DFT results

Formula, Case, Functional, Remark, "Energy of molecular adsorption, with negative values meaning bound [eV]"
amorphous Al2O3 with 7.2 F per nm², "tricarbonyl(trimethylenemethane)ruthenium adsorbed on a full inhibitor layer of (dimethylamino)trimethylsilane (bound by SiMe3(NMe2) → SiMe3(NMe2)*; 0.9 per nm²), 1.11 nm² cell", ωB97M-V//r²SCAN+rVV10, not checked against measurements; one patch of a glass that a learned potential made; the slab has a lower form, -0.94
"Si0.5Ge0.5(100)-(2×1), with one H on each dimer atom", "(tert-butyl)phosphine adsorbed, 1.22 nm² cell", rev-vdW-DF2//r²SCAN+rVV10, not checked against measurements; one random arrangement of the alloy, -0.35
"O-precovered Mo(110) (θ = 0.5 ML, threefold hollows, 2×1 structure)", "tricarbonyl(trimethylenemethane)ruthenium adsorbed on a full inhibitor layer of (dimethylamino)trimethylsilane (bound by SiMe3(NMe2) → SiC3H9* + C2H6N*; 1.1 per nm²), in-plane cell area 1.82 nm²", r²SCAN+rVV10, not checked against measurements, -0.70
clean (0001) facet of Ru, "H2O adsorbed on a full inhibitor layer of (diethylamino)trimethylsilane (bound by SiMe3(NEt2) → SiC7H18N* + ½ H2; 1.9 per nm²), in-plane cell area 1.57 nm²", r²SCAN+rVV10, this method missed its lab check on layers' densities and losses; includes a rearrangement of the surface, -0.17
amorphous HfO2 with 6.7 OH per nm², "tetraisopropoxohafnium adsorbed on a full inhibitor layer of (dimethylamino)trimethylsilane (bound by SiMe3(NMe2) + H* → SiC3H9* + C2H7N; 2.5 per nm²), less one molecule per cell,, 1.19 nm² cell", ωB97M-V//r²SCAN+rVV10, not checked against measurements; one patch of a glass that a learned potential made, -1.38
"TiN (100), bare", "tricarbonyl(trimethylenemethane)ruthenium adsorbed on a full inhibitor layer of methanesulfonic acid (bound by MeSO3H → CH3SO3* + ½ H2; 5.6 per nm²), in-plane cell area 1.78 nm²", rev-vdW-DF2//r²SCAN+rVV10, not checked against measurements; its electronic state is in doubt, -0.33
clean (110) facet of W, "SiH2I2 adsorbed on a full inhibitor layer of butanethiol (bound by BuSH → C4H9S* + ½ H2; 6.1 per nm²), less one molecule per cell,, in-plane cell area 1.48 nm²", r²SCAN+rVV10, not checked against measurements; the reference layer relaxed to a lower form, -0.41
clean (111) facet of Cu, "H2O adsorbed on a full inhibitor layer of (dimethylamino)dimethyl(octyl)silane (bound by SiMe2(nOct)(NMe2) → SiC12H28N* + ½ H2; 1.3 per nm²), in-plane cell area 1.48 nm²", optB88-vdW//r²SCAN+rVV10, r2SCAN+rVV10 missed its lab check on layers' densities and losses, -0.33